{"formula": "HfO2", "sg": "Pca21", "case": "Sc on Hf's site next to a vacancy of O, charge +2, spin 1/2, on the O site with 3 Hf at a mean 2.10 Å, about C1 symmetry, nucleus: O with 3 Hf at 2.10 to 2.14 Å, 2.59 Å from the atom with the most spin", "xc": "HSE06 hybrid DFT", "remark": "the electron may be partly the host's own", "net p spin on the atom (in its PAW sphere) [electrons]": 0.031}
{"formula": "monoclinic O2Zr", "sg": "P2_1/c", "case": "Al–Y complex (Al_Zr–Y_Zr), charge -1, spin 1/2, about C1 symmetry, nucleus: O with 1 Al at 1.89 Å, 1 Zr at 2.17 Å and 1 Y at 2.57 Å, with the most spin", "xc": "HSE06 hybrid DFT", "remark": "this charge is never the stable one", "net p spin on the atom (in its PAW sphere) [electrons]": 0.475}